DFT results

a dielectric-dependent hybrid with spin–orbit coupling gives the junction between AgTaO₃ and BaₓCa₁₋ₓTiO₃ (x = 0.5) (substrate: Ba₀.₅Ca₀.₅TiO₃(001)) (remark: this method failed a lab check: barrier for electrons) a barrier height for electrons going from AgTaO₃ to Ba₀.₅Ca₀.₅TiO₃ of -0.194 eV.

HSE06 with spin–orbit coupling gives the junction between ZnSe and ZnTe (substrate: ZnSe₀.₅Te₀.₅(001)) a barrier height for electrons going from ZnSe to ZnTe of 0.867 eV, a barrier height for holes going from ZnSe to ZnTe of -0.895 eV, a calculated band gap Eg of ZnSe of 2.05 eV and a calculated band gap Eg of ZnTe of 2.02 eV. Experimentally, the interface of ZnSe with ZnTe has a valence band offset of 1 eV (ZnTe's edge is the higher, approximate value, p-type heterojunction).

HSE06 with spin–orbit coupling predicts that the junction between Al₀.₆₈₇₅Ga₀.₃₁₂₅P₀.₆₂₅Sb₀.₃₇₅ and AlAs (substrate: GaAs(001)) has a barrier height for electrons going from Al₀.₆₈₇₅Ga₀.₃₁₂₅P₀.₆₂₅Sb₀.₃₇₅ to AlAs of -0.0624 eV, a barrier height for holes going from Al₀.₆₈₇₅Ga₀.₃₁₂₅P₀.₆₂₅Sb₀.₃₇₅ to AlAs of 0.625 eV, a calculated band gap Eg of Al₀.₆₈₇₅Ga₀.₃₁₂₅P₀.₆₂₅Sb₀.₃₇₅ of 1.41 eV and a calculated band gap Eg of AlAs of 1.97 eV.

HSE06 with spin–orbit coupling predicts that GaP/GaAs0.4375P0.5625 on GaAs0.5625P0.4375(001) has a barrier height for electrons going from GaP to GaAs₀.₄₃₇₅P₀.₅₆₂₅ of 0.244 eV, a barrier height for holes going from GaP to GaAs₀.₄₃₇₅P₀.₅₆₂₅ of -0.150 eV, a calculated band gap Eg of GaP of 1.87 eV and a calculated band gap Eg of GaAs₀.₄₃₇₅P₀.₅₆₂₅ of 1.96 eV.

HSE06 with spin–orbit coupling gives GaAs/Al0.3125Ga0.6875As0.75Sb0.25 on GaAs(001) a barrier height for electrons going from GaAs to Al₀.₃₁₂₅Ga₀.₆₈₇₅As₀.₇₅Sb₀.₂₅ of 0.289 eV, a barrier height for holes going from GaAs to Al₀.₃₁₂₅Ga₀.₆₈₇₅As₀.₇₅Sb₀.₂₅ of -0.227 eV, a calculated band gap Eg of GaAs of 1.30 eV and a calculated band gap Eg of Al₀.₃₁₂₅Ga₀.₆₈₇₅As₀.₇₅Sb₀.₂₅ of 1.37 eV.

HSE06 with spin–orbit coupling predicts that Hg0.6875Cd0.3125S0.5Te0.5/MgSe0.3125Te0.6875 on Zn0.25Mg0.75Te(001) has a barrier height for electrons going from Hg₀.₆₈₇₅Cd₀.₃₁₂₅S₀.₅Te₀.₅ to MgSe₀.₃₁₂₅Te₀.₆₈₇₅ of 1.98 eV, a barrier height for holes going from Hg₀.₆₈₇₅Cd₀.₃₁₂₅S₀.₅Te₀.₅ to MgSe₀.₃₁₂₅Te₀.₆₈₇₅ of 0.562 eV, a calculated band gap Eg of Hg₀.₆₈₇₅Cd₀.₃₁₂₅S₀.₅Te₀.₅ of 0.226 eV and a calculated band gap Eg of MgSe₀.₃₁₂₅Te₀.₆₈₇₅ of 2.76 eV.

HSE06 with spin–orbit coupling predicts that the junction between In₀.₁₈₇₅Al₀.₁₂₅Ga₀.₆₈₇₅As₀.₆₈₇₅P₀.₃₁₂₅ and In₀.₄₃₇₅Ga₀.₅₆₂₅As₀.₈₁₂₅P₀.₁₈₇₅ (substrate: GaAs(001)) has a barrier height for electrons going from In₀.₁₈₇₅Al₀.₁₂₅Ga₀.₆₈₇₅As₀.₆₈₇₅P₀.₃₁₂₅ to In₀.₄₃₇₅Ga₀.₅₆₂₅As₀.₈₁₂₅P₀.₁₈₇₅ of -0.354 eV, a barrier height for holes going from In₀.₁₈₇₅Al₀.₁₂₅Ga₀.₆₈₇₅As₀.₆₈₇₅P₀.₃₁₂₅ to In₀.₄₃₇₅Ga₀.₅₆₂₅As₀.₈₁₂₅P₀.₁₈₇₅ of -0.248 eV, a calculated band gap Eg of In₀.₁₈₇₅Al₀.₁₂₅Ga₀.₆₈₇₅As₀.₆₈₇₅P₀.₃₁₂₅ of 1.59 eV and a calculated band gap Eg of In₀.₄₃₇₅Ga₀.₅₆₂₅As₀.₈₁₂₅P₀.₁₈₇₅ of 0.985 eV.

HSE06 with spin–orbit coupling gives the junction between AlₓGa₁₋ₓAs (x = 0.5) and GaAs (substrate: GaAs(001)) a barrier height for electrons going from Al₀.₅Ga₀.₅As to GaAs of -0.361 eV, a barrier height for holes going from Al₀.₅Ga₀.₅As to GaAs of -0.291 eV, a calculated band gap Eg of Al₀.₅Ga₀.₅As of 1.96 eV and a calculated band gap Eg of GaAs of 1.30 eV. Experiment gives the interface of GaAs with Ga0.5Al0.5As a valence band offset of 210 meV (GaAs's edge is the higher, deduced from modulation-doped p-channel heterojunction).

a dielectric-dependent hybrid with spin–orbit coupling predicts that the junction between β-(InₓGa₁₋ₓ)₂O₃ (x = 0.25) and β-(InₓGa₁₋ₓ)₂O₃ (x = 0.125) (substrate: β-In₀.₅Ga₁.₅O₃(2̄01)) has a barrier height for electrons going from β-In₀.₅Ga₁.₅O₃ to β-In₀.₂₅Ga₁.₇₅O₃ of -0.0193 eV, a calculated band gap Eg of β-In₀.₅Ga₁.₅O₃ of 4.42 eV and a calculated band gap Eg of β-In₀.₂₅Ga₁.₇₅O₃ of 4.52 eV.

HSE06 with spin–orbit coupling predicts that the junction between AlₓGa₁₋ₓAs (x = 0.125) and InₓGa₁₋ₓAs (x = 0.0625) (substrate: In₀.₃₇₅Al₀.₆₂₅P(001)) has a barrier height for electrons going from Al₀.₁₂₅Ga₀.₈₇₅As to In₀.₀₆₂₅Ga₀.₉₃₇₅As of -0.144 eV, a barrier height for holes going from Al₀.₁₂₅Ga₀.₈₇₅As to In₀.₀₆₂₅Ga₀.₉₃₇₅As of -0.106 eV, a calculated band gap Eg of Al₀.₁₂₅Ga₀.₈₇₅As of 1.47 eV and a calculated band gap Eg of In₀.₀₆₂₅Ga₀.₉₃₇₅As of 1.22 eV.

HSE06 with spin–orbit coupling gives the junction between InₓGa₁₋ₓAs (x = 0.5) and In₀.₈₁₂₅Al₀.₁₈₇₅As₀.₁₂₅P₀.₈₇₅ (substrate: InAs₀.₂₅P₀.₇₅(001)) a barrier height for electrons going from In₀.₅Ga₀.₅As to In₀.₈₁₂₅Al₀.₁₈₇₅As₀.₁₂₅P₀.₈₇₅ of 0.497 eV, a barrier height for holes going from In₀.₅Ga₀.₅As to In₀.₈₁₂₅Al₀.₁₈₇₅As₀.₁₂₅P₀.₈₇₅ of 0.421 eV, a calculated band gap Eg of In₀.₅Ga₀.₅As of 0.555 eV and a calculated band gap Eg of In₀.₈₁₂₅Al₀.₁₈₇₅As₀.₁₂₅P₀.₈₇₅ of 1.47 eV.

HSE06 with spin–orbit coupling predicts that the junction between AlₓGa₁₋ₓSb (x = 0.625) and AlSb (substrate: AlSb(001)) has a barrier height for electrons going from Al₀.₆₂₅Ga₀.₃₇₅Sb to AlSb of 0.0642 eV, a barrier height for holes going from Al₀.₆₂₅Ga₀.₃₇₅Sb to AlSb of 0.193 eV, a calculated band gap Eg of Al₀.₆₂₅Ga₀.₃₇₅Sb of 1.29 eV and a calculated band gap Eg of AlSb of 1.54 eV.

HSE06 with spin–orbit coupling predicts that the junction between Si₁₋ₓGeₓ (x = 0.25) and Si (substrate: Si₀.₉₀₆₂₅Ge₀.₀₉₃₇₅(110)) has a barrier height for electrons going from Si₀.₇₅Ge₀.₂₅ to Si of -0.0950 eV, a barrier height for holes going from Si₀.₇₅Ge₀.₂₅ to Si of 0.233 eV, a calculated band gap Eg of Si₀.₇₅Ge₀.₂₅ of 0.960 eV and a calculated band gap Eg of Si of 1.10 eV. As measured, the interface of Si with Si0.75Ge0.25 has a conduction band offset of 0 eV (in size, film, strained, on unstrained Si (y = 0), error 60 meV, in situ x-ray photoemission) and a valence band offset of 180 meV (Si0.75Ge0.25's edge is the higher, film, strained, on unstrained Si (y = 0), error 60 meV, in situ x-ray photoemission).

HSE06 with spin–orbit coupling gives Al0.1875Ga0.8125N/In0.25Al0.125Ga0.625N on Al0.1875Ga0.8125N(10−10) a barrier height for electrons going from Al₀.₁₈₇₅Ga₀.₈₁₂₅N to In₀.₂₅Al₀.₁₂₅Ga₀.₆₂₅N of -0.702 eV, a calculated band gap Eg of Al₀.₁₈₇₅Ga₀.₈₁₂₅N of 3.62 eV and a calculated band gap Eg of In₀.₂₅Al₀.₁₂₅Ga₀.₆₂₅N of 2.57 eV.

HSE06 with spin–orbit coupling predicts that the junction between InₓGa₁₋ₓP (x = 0.8125) and In₀.₅₆₂₅Ga₀.₄₃₇₅As₀.₅P₀.₅ (substrate: InP(001)) has a barrier height for electrons going from In₀.₈₁₂₅Ga₀.₁₈₇₅P to In₀.₅₆₂₅Ga₀.₄₃₇₅As₀.₅P₀.₅ of -0.151 eV, a barrier height for holes going from In₀.₈₁₂₅Ga₀.₁₈₇₅P to In₀.₅₆₂₅Ga₀.₄₃₇₅As₀.₅P₀.₅ of -0.218 eV, a calculated band gap Eg of In₀.₈₁₂₅Ga₀.₁₈₇₅P of 1.37 eV and a calculated band gap Eg of In₀.₅₆₂₅Ga₀.₄₃₇₅As₀.₅P₀.₅ of 1.00 eV.

HSE06 with spin–orbit coupling gives In0.625Al0.375As0.375P0.625/In0.1875Ga0.8125As0.75P0.25 on GaAs(001) a barrier height for electrons going from In₀.₆₂₅Al₀.₃₇₅As₀.₃₇₅P₀.₆₂₅ to In₀.₁₈₇₅Ga₀.₈₁₂₅As₀.₇₅P₀.₂₅ of -0.245 eV, a barrier height for holes going from In₀.₆₂₅Al₀.₃₇₅As₀.₃₇₅P₀.₆₂₅ to In₀.₁₈₇₅Ga₀.₈₁₂₅As₀.₇₅P₀.₂₅ of -0.279 eV, a calculated band gap Eg of In₀.₆₂₅Al₀.₃₇₅As₀.₃₇₅P₀.₆₂₅ of 1.84 eV and a calculated band gap Eg of In₀.₁₈₇₅Ga₀.₈₁₂₅As₀.₇₅P₀.₂₅ of 1.31 eV.

HSE06 with spin–orbit coupling predicts that the junction between In₀.₂₅Ga₀.₇₅As₀.₁₈₇₅Sb₀.₈₁₂₅ and InₓGa₁₋ₓSb (x = 0.125) (substrate: GaSb(001)) has a barrier height for electrons going from In₀.₂₅Ga₀.₇₅As₀.₁₈₇₅Sb₀.₈₁₂₅ to In₀.₁₂₅Ga₀.₈₇₅Sb of 0.208 eV, a barrier height for holes going from In₀.₂₅Ga₀.₇₅As₀.₁₈₇₅Sb₀.₈₁₂₅ to In₀.₁₂₅Ga₀.₈₇₅Sb of -0.0899 eV, a calculated band gap Eg of In₀.₂₅Ga₀.₇₅As₀.₁₈₇₅Sb₀.₈₁₂₅ of 0.335 eV and a calculated band gap Eg of In₀.₁₂₅Ga₀.₈₇₅Sb of 0.453 eV.

HSE06 with spin–orbit coupling gives the junction between Hg₀.₀₆₂₅Zn₀.₁₈₇₅Mg₀.₇₅S and Zn₀.₄₃₇₅Cd₀.₅₆₂₅S₀.₈₇₅Se₀.₁₂₅ (substrate: GaAs(001)) a barrier height for electrons going from Hg₀.₀₆₂₅Zn₀.₁₈₇₅Mg₀.₇₅S to Zn₀.₄₃₇₅Cd₀.₅₆₂₅S₀.₈₇₅Se₀.₁₂₅ of -0.651 eV, a barrier height for holes going from Hg₀.₀₆₂₅Zn₀.₁₈₇₅Mg₀.₇₅S to Zn₀.₄₃₇₅Cd₀.₅₆₂₅S₀.₈₇₅Se₀.₁₂₅ of -0.637 eV, a calculated band gap Eg of Hg₀.₀₆₂₅Zn₀.₁₈₇₅Mg₀.₇₅S of 3.64 eV and a calculated band gap Eg of Zn₀.₄₃₇₅Cd₀.₅₆₂₅S₀.₈₇₅Se₀.₁₂₅ of 2.35 eV.

HSE06 with spin–orbit coupling gives In0.375Ga0.625As/In0.75Ga0.25As0.875P0.125 on InP(001) a barrier height for electrons going from In₀.₃₇₅Ga₀.₆₂₅As to In₀.₇₅Ga₀.₂₅As₀.₈₇₅P₀.₁₂₅ of -0.0733 eV, a barrier height for holes going from In₀.₃₇₅Ga₀.₆₂₅As to In₀.₇₅Ga₀.₂₅As₀.₈₇₅P₀.₁₂₅ of 0.0365 eV, a calculated band gap Eg of In₀.₃₇₅Ga₀.₆₂₅As of 0.602 eV and a calculated band gap Eg of In₀.₇₅Ga₀.₂₅As₀.₈₇₅P₀.₁₂₅ of 0.565 eV.

a dielectric-dependent hybrid with spin–orbit coupling predicts that the junction between PbSnO₃ and SrₓPb₁₋ₓHfO₃ (x = 0.5) (substrate: LaInO₃(001)) (remark: this method failed a lab check: barrier for electrons) has a barrier height for electrons going from PbSnO₃ to Sr₀.₅Pb₀.₅HfO₃ of 1.64 eV.

HSE06 with spin–orbit coupling predicts that the junction between InₓGa₁₋ₓAs (x = 0.5) and In₀.₆₈₇₅Al₀.₃₁₂₅As₀.₁₈₇₅P₀.₈₁₂₅ (substrate: InP(001)) has a barrier height for electrons going from In₀.₅Ga₀.₅As to In₀.₆₈₇₅Al₀.₃₁₂₅As₀.₁₈₇₅P₀.₈₁₂₅ of 0.623 eV, a barrier height for holes going from In₀.₅Ga₀.₅As to In₀.₆₈₇₅Al₀.₃₁₂₅As₀.₁₈₇₅P₀.₈₁₂₅ of 0.423 eV, a calculated band gap Eg of In₀.₅Ga₀.₅As of 0.652 eV and a calculated band gap Eg of In₀.₆₈₇₅Al₀.₃₁₂₅As₀.₁₈₇₅P₀.₈₁₂₅ of 1.70 eV.

HSE06 with spin–orbit coupling predicts that In0.4375Ga0.5625Sb/Al0.875Ga0.125Sb on In0.25Al0.75Sb(001) has a barrier height for electrons going from In₀.₄₃₇₅Ga₀.₅₆₂₅Sb to Al₀.₈₇₅Ga₀.₁₂₅Sb of 0.646 eV, a barrier height for holes going from In₀.₄₃₇₅Ga₀.₅₆₂₅Sb to Al₀.₈₇₅Ga₀.₁₂₅Sb of 0.382 eV, a calculated band gap Eg of In₀.₄₃₇₅Ga₀.₅₆₂₅Sb of 0.256 eV and a calculated band gap Eg of Al₀.₈₇₅Ga₀.₁₂₅Sb of 1.28 eV.

HSE06 with spin–orbit coupling gives the junction between ZnₓCd₁₋ₓS (x = 0.0625) and In₀.₉₃₇₅Ga₀.₀₆₂₅As₀.₈₇₅P₀.₁₂₅ (substrate: Hg₀.₅Cd₀.₅S(110)) (remark: this method failed a lab check: barrier for electrons) a barrier height for electrons going from Zn₀.₀₆₂₅Cd₀.₉₃₇₅S to In₀.₉₃₇₅Ga₀.₀₆₂₅As₀.₈₇₅P₀.₁₂₅ of -0.127 eV.

HSE06 with spin–orbit coupling predicts that GaAs/In0.125Ga0.875As0.875P0.125 on GaAs(001) has a barrier height for electrons going from GaAs to In₀.₁₂₅Ga₀.₈₇₅As₀.₈₇₅P₀.₁₂₅ of -0.0813 eV, a barrier height for holes going from GaAs to In₀.₁₂₅Ga₀.₈₇₅As₀.₈₇₅P₀.₁₂₅ of 0.00114 eV, a calculated band gap Eg of GaAs of 1.30 eV and a calculated band gap Eg of In₀.₁₂₅Ga₀.₈₇₅As₀.₈₇₅P₀.₁₂₅ of 1.22 eV.